Computed values

In3CuSr [I4mm], Ag_Cu, 1 in 5 by r2SCAN meta-GGA → DOS near E_F (about ±0.4 eV) 0.376 states/eV per atom
Ba3LaSn2O9 [P-3m1], neutral La-on-Ba antisite (site 2 of 2), 30-atom cell by HSE06 hybrid DFT → DOS near E_F (about ±0.4 eV) 0.533 states/eV per atom
Ta13W3 [Amm2] by N12 → DOS near E_F (about ±0.4 eV) 1.153 states/eV per atom
Bi2Mg [C2/m] by DFT (PBEsol) → DOS near E_F (about ±0.4 eV) 0.476 states/eV per atom
Sn4Zn [C2/c], Ar_i^0, 30-atom cell by HSE06 hybrid DFT (remark: doubtful: the cells may differ in a second way, such as a distortion that only some of them made, so their differences needn't come from the stated change) → DOS near E_F (about ±0.4 eV) 0.388 states/eV per atom
Au2NiMo [P4mm], Cu_Au (next to 8 Au and 4 Mo), 1 in 16 by r2SCAN+SOC (remark: doubtful: the cells may differ in a second way, such as a distortion that only some of them made, so their differences needn't come from the stated change) → DOS near E_F (about ±0.4 eV) 0.616 states/eV per atom
Mn3Sn [P63/mmc], Bi substituting for Sn, 1 in 6 by DFT (PBEsol) → DOS near E_F (about ±0.4 eV) 1.158 states/eV per atom, spin polarization ratio near the Fermi energy 31.45 %, total magnetic moment per cell 29.69 μB, largest on-site spin moment 1.692 μB
Ni2Ir4WMo5 [Cm] by r2SCAN meta-GGA → DOS near E_F (about ±0.4 eV) 0.785 states/eV per atom, E_mix (ref. Mo3Ir2Ni and W3Ir2Ni, both P-6m2) 0.336 meV/atom
ZnLa2O2 [I4/mmm], S_O, 1 in 10 by HSE12s → DOS near E_F (about ±0.4 eV) 0.380 states/eV per atom
Al2ScLa [P4/mmm], Zn_Al, 5% Zn by DFT (PBEsol) → DOS near E_F (about ±0.4 eV) 0.618 states/eV per atom
Ag3Pt2 [R-3m] by BEEF-vdW → DOS near E_F (about ±0.4 eV) 0.403 states/eV per atom
A15 Nb3Ge [Pm-3n], Sc substituting for Ge, 12.5% Sc by HSE06 hybrid DFT → DOS near E_F (about ±0.4 eV) 0.765 states/eV per atom
W3V13 [Amm2], Ti_W (next to 12 V and 2 W), 1 in 6 by HSE06 hybrid DFT → DOS near E_F (about ±0.4 eV) 1.139 states/eV per atom
CrRh [P4/mmm], Co substituting for Rh, 1 in 16 by r2SCAN meta-GGA → DOS near E_F (about ±0.4 eV) 0.962 states/eV per atom
TiTaC2 [I41/amd], O substituting for C, 1 in 16 by r2SCAN meta-GGA → DOS near E_F (about ±0.4 eV) 0.263 states/eV per atom
In3Rh2Hf3 [P-62m], Pt_Rh, 1 in 6 by r2SCAN meta-GGA (remark: doubtful) → DOS near E_F (about ±0.4 eV) 0.435 states/eV per atom
Ag5Pd6Mg [C2/m], V_Pd^0 (next to 7 Ag, 1 Mg and 4 Pd), 36-atom cell by r2SCAN+D3(BJ) → DOS near E_F (about ±0.4 eV) 0.388 states/eV per atom
MoTa4SSe9 [R3m], S_Se^0 (site 2 of 9), 45-atom cell by r2SCAN+D3(BJ)-ATM+SOC → DOS near E_F (about ±0.4 eV) 0.499 states/eV per atom
Th3P4-type La3Se4, Zr_La, 1 in 12 by HSE06 hybrid DFT → DOS near E_F (about ±0.4 eV) 0.339 states/eV per atom
Sn2Zr4Hf2Ge [Amm2] by WC → DOS near E_F (about ±0.4 eV) 0.586 states/eV per atom
La8Si5As [I-4], neutral La vacancy (site 2 of 2), 28-atom cell by DFT (PBEsol) (remark: doubtful: the average over energy may be far from the value at the Fermi level itself, and can even change the other way) → DOS near E_F (about ±0.4 eV) 0.690 states/eV per atom
V [Im-3m], Pt substituting for V, 3.12% Pt by r2SCAN+SOC → DOS near E_F (about ±0.4 eV) 1.430 states/eV per atom
Sr2Au3Sn4Ge [P-4m2], neutral Au interstitial, 30-atom cell by HSE06 hybrid DFT → DOS near E_F (about ±0.4 eV) 0.285 states/eV per atom
TiZr5N6 [P-3m1], N_i^0, 36-atom cell by r2SCAN meta-GGA → DOS near E_F (about ±0.4 eV) 0.312 states/eV per atom
SbTe5 [P2/m], Sn substituting for Sb, 1 in 4 by DFT (PBEsol) → DOS near E_F (about ±0.4 eV) 0.473 states/eV per atom
AlRu4Nb2Ti [R-3m], Nb_Ti^0, 32-atom cell by r2SCAN meta-GGA → DOS near E_F (about ±0.4 eV) 0.592 states/eV per atom
rock-salt YSe [Fm-3m], As substituting for Se, 1 in 27 by r2SCAN meta-GGA → DOS near E_F (about ±0.4 eV) 0.441 states/eV per atom
HfRh2Zn [P4/mmm], neutral Zn vacancy, 32-atom cell by r2SCAN+SOC → DOS near E_F (about ±0.4 eV) 0.206 states/eV per atom
AlCu2Ag3 [P3m1] by WC → DOS near E_F (about ±0.4 eV) 0.282 states/eV per atom
Pt2TaSe5Te [Cm] by DFT (PBEsol) → DOS near E_F (about ±0.4 eV) 0.333 states/eV per atom
Ru2CaP2 [I4/mmm], Mg_Ca, 1 in 5 by HISS → DOS near E_F (about ±0.4 eV) 0.214 states/eV per atom
Zn3Li3Cu8 [C2/m] by r2SCAN+D3(BJ) → DOS near E_F (about ±0.4 eV) 0.270 states/eV per atom